DFT results

Q: What does r²SCAN give for orthorhombic Zr$_3$Ni$_4$Si$_4$ [Immm, #71]?
A: The elastic constant (C44) is 114 GPa, the elastic constant (C55) is 115 GPa and the elastic constant (C66) is 138 GPa.

Task: estimate the r²SCAN result for tetragonal Mg$_2$Zr$_2$Ag [I4/mmm, #139].
Answer: elastic constant (C11) 120 GPa, elastic constant (C12) 32.0 GPa, elastic constant (C13) 54.7 GPa, elastic constant (C33) 107 GPa, elastic constant (C44) 57.5 GPa and elastic constant (C66) 17.7 GPa

Task: estimate the r²SCAN result for orthorhombic VCrC [Fdd2, #43].
Answer: elastic constant (C11) 368 GPa, elastic constant (C12) 113 GPa, elastic constant (C13) 62.8 GPa, elastic constant (C22) 416 GPa, elastic constant (C23) 84.4 GPa and elastic constant (C33) 373 GPa

Task: estimate the r²SCAN+rVV10 result for monoclinic C$_{14}$H$_{20}$N$_2$NaO$_2$P [Cc, #9].
Answer: elastic constant (C44) 5.2 GPa, elastic constant (C55) 3.7 GPa, elastic constant (C66) 5.4 GPa, elastic constant (C15) 0.2 GPa, elastic constant (C25) 2.1 GPa and elastic constant (C35) 0.3 GPa

Q: What does r²SCAN give for monoclinic KB$_{21}$H$_{18}$ [C2, #5]?
A: The elastic constant (C44) is 3.3 GPa, the elastic constant (C55) is 3.1 GPa, the elastic constant (C66) is 5.2 GPa, the elastic constant (C15) is 0.2 GPa, the elastic constant (C25) is 0.8 GPa and the elastic constant (C35) is 2.3 GPa.

Q: What does r²SCAN give for thortveitite-type Tm$_2$Si$_2$O$_7$?
A: The elastic constant (C46) is 27.6 GPa.

Task: estimate the r²SCAN result for rhombohedral Ba$_2$Pd$_6$SbP [R$\bar{3}$m, #166].
Answer: elastic constant (C11) 129 GPa, elastic constant (C12) 65.4 GPa, elastic constant (C13) 75.7 GPa, elastic constant (C33) 111 GPa, elastic constant (C44) 29.6 GPa and elastic constant (C14) -11.3 GPa

Task: estimate the r²SCAN result for orthorhombic NdOF [Pnma, #62].
Answer: elastic constant (C11) 163 GPa, elastic constant (C12) 78.9 GPa, elastic constant (C13) 106 GPa, elastic constant (C22) 201 GPa, elastic constant (C23) 116 GPa and elastic constant (C33) 236 GPa

Q: What does r²SCAN+rVV10 give for orthorhombic SrSnSe$_2$ [Pmc2$_1$, #26]?
A: The elastic constant (C44) is 12.2 GPa, the elastic constant (C55) is 26.6 GPa and the elastic constant (C66) is 42.8 GPa.

Task: estimate the r²SCAN result for monoclinic Ca$_2$Pd$_2$Sn$_3$ [C2/m, #12].
Answer: elastic constant (C11) 105 GPa, elastic constant (C12) 44.2 GPa, elastic constant (C13) 45.5 GPa, elastic constant (C22) 117 GPa, elastic constant (C23) 67.0 GPa and elastic constant (C33) 99.0 GPa

Q: What does r²SCAN+rVV10 give for monoclinic RbAg$_2$IBr$_2$ [P2$_1$/m, #11]?
A: The elastic constant (C46) is -0.3 GPa.

Q: What does r²SCAN give for Fe2Co3Ge [P-3m1]?
A: The elastic constant (C11) is 368 GPa, the elastic constant (C12) is 129 GPa, the elastic constant (C13) is 105 GPa, the elastic constant (C33) is 383 GPa, the elastic constant (C44) is 94.4 GPa and the elastic constant (C14) is 32.4 GPa.

Q: What does r²SCAN+rVV10 give for C9H4Cl3IO [P-1]?
A: The elastic constant (C24) is -2.2 GPa, the elastic constant (C25) is -3.0 GPa, the elastic constant (C26) is 3.7 GPa, the elastic constant (C34) is 0.5 GPa, the elastic constant (C35) is 2.1 GPa and the elastic constant (C36) is 1.4 GPa.

Task: estimate the r²SCAN result for monoclinic Au$_6$Zn$_2$Al [C2/m, #12].
Answer: elastic constant (C44) 27.9 GPa, elastic constant (C55) 30.5 GPa, elastic constant (C66) 43.1 GPa, elastic constant (C15) -5.6 GPa, elastic constant (C25) -6.7 GPa and elastic constant (C35) 9.6 GPa

Task: estimate the r²SCAN result for monoclinic V$_3$GaAl [C2/m, #12].
Answer: elastic constant (C11) 236 GPa, elastic constant (C12) 85.2 GPa, elastic constant (C13) 45.8 GPa, elastic constant (C22) 246 GPa, elastic constant (C23) 13.1 GPa and elastic constant (C33) 306 GPa

Task: estimate the r²SCAN+rVV10 result for monoclinic C$_4$H$_{11}$GaN$_2$S$_2$ [P2$_1$/c, #14].
Answer: elastic constant (C11) 51.7 GPa, elastic constant (C12) 12.6 GPa, elastic constant (C13) 11.8 GPa, elastic constant (C22) 30.8 GPa, elastic constant (C23) 17.5 GPa and elastic constant (C33) 24.2 GPa

Task: estimate the r²SCAN result for orthorhombic Pr$_3$Mn$_4$Sn$_4$ [Immm, #71].
Answer: elastic constant (C44) 35.5 GPa, elastic constant (C55) 47.9 GPa and elastic constant (C66) 62.2 GPa

Task: estimate the r²SCAN result for rhombohedral ScNbC$_2$ [R$\bar{3}$m, #166].
Answer: elastic constant (C11) 476 GPa, elastic constant (C12) 115 GPa, elastic constant (C13) 120 GPa, elastic constant (C33) 447 GPa, elastic constant (C44) 176 GPa and elastic constant (C14) 14.4 GPa

Task: estimate the r²SCAN result for rhombohedral Al$_4$B$_6$O$_{15}$ [R3, #146].
Answer: elastic constant (C15) 1.9 GPa

Q: What does r²SCAN give for trigonal ZrW$_3$Fe$_8$ [P3m1, #156]?
A: The elastic constant (C11) is 336 GPa, the elastic constant (C12) is 122 GPa, the elastic constant (C13) is 105 GPa, the elastic constant (C33) is 334 GPa, the elastic constant (C44) is 93.6 GPa and the elastic constant (C14) is 6.8 GPa.

Task: estimate the r²SCAN result for monoclinic La$_3$NiGa$_3$ [C2/m, #12] (remark: elastically unstable).
Answer: elastic constant (C44) 19.3 GPa, elastic constant (C55) 13.3 GPa, elastic constant (C66) 6.6 GPa, elastic constant (C15) 3.4 GPa, elastic constant (C25) 9.7 GPa and elastic constant (C35) 1.9 GPa

Task: estimate the r²SCAN+rVV10 result for monoclinic Ba$_3$ScAs$_3$ [P2$_1$/c, #14].
Answer: elastic constant (C44) 18.0 GPa, elastic constant (C55) 9.7 GPa, elastic constant (C66) 14.5 GPa, elastic constant (C15) -11.2 GPa, elastic constant (C25) -0.9 GPa and elastic constant (C35) -0.4 GPa

Q: What does r²SCAN give for monoclinic ScP$_2$O$_7$ [P2$_1$, #4]?
A: The elastic constant (C44) is 49.2 GPa, the elastic constant (C55) is 17.6 GPa, the elastic constant (C66) is 47.2 GPa, the elastic constant (C15) is -13.4 GPa, the elastic constant (C25) is -15.5 GPa and the elastic constant (C35) is -12.2 GPa.

Q: What does r²SCAN give for V4GaAl3 [C2/m]?
A: The elastic constant (C44) is 130 GPa, the elastic constant (C55) is 67.0 GPa, the elastic constant (C66) is 153 GPa, the elastic constant (C15) is 24.2 GPa, the elastic constant (C25) is 17.1 GPa and the elastic constant (C35) is 4.3 GPa.